Q: What does BLYP give for SrZnHgAl2 in #63?
A: The E_f is -0.48 eV/atom.

Q: What does HSE06 hybrid DFT give for L12 AuNi3?
A: The E_f is 0.11 eV/atom.